F-43m GaP(110)/Pmc21 AlInN2(100) [wurtzite (11-20)] stack by r2SCAN+rVV10 => work per unit area to separate the interface into two free surfaces 1.28 J/m², minimum distance across the interface d_min 1.73 Å, interface dipole potential step ΔV 0.65 eV
TiAl on SiGe(001) by r2SCAN with HSE06 band edges (remark: this method failed its lab check) => Schottky barrier height for electrons 0.49 eV, Schottky barrier height for holes 0.54 eV
Ti5Si3(10−10) (Mn5Si3 type) covered by Ba(110) by r2SCAN+rVV10 => reversible work per unit area to separate the interface into two free surfaces 1.83 J/m², interfacial work of adhesion (bounded above by 2γ of the metal) 0.80 J/m², angle of contact 0 °, metal–substrate distance 2.31 Å
Sn on AlGaN2(10-10) by r2SCAN with HSE06 band edges (remark: this method failed its lab check) => Schottky barrier height for electrons 1.63 eV, Schottky barrier height for holes 2.55 eV
Pm-3m Pd3Sn(100)/I4/mmm Ba4As2O(001) stack by r2SCAN+rVV10 => minimum distance across the interface d_min 2.53 Å, interface dipole potential step ΔV 2.59 eV
I-42d CuAlSe2(103)/I-42d AgAlS2(103) heterojunction, coincidence cell 2 by r2SCAN+rVV10 with dielectric-dependent hybrid r2SCAN band edges (remark: not checked against measurements) => valence band step from the substrate to the film 1.30 eV, conduction band step from the substrate to the film 0.06 eV
P63/mmc Ti2AlC(0001)/P-1 In4Sn3O12(001) stack by r2SCAN+rVV10 (remark: this method failed a lab check: work of separation) => work per unit area to separate the interface into two free surfaces 4.91 J/m²
P21/m Nb2Se3(10-1)/I23 Bi12SiO20(100) interface by r2SCAN+rVV10 with HSE06 band edges (remark: this method failed a lab check: a barrier's change between two metals on one substrate) => Schottky barrier height for holes 2.60 eV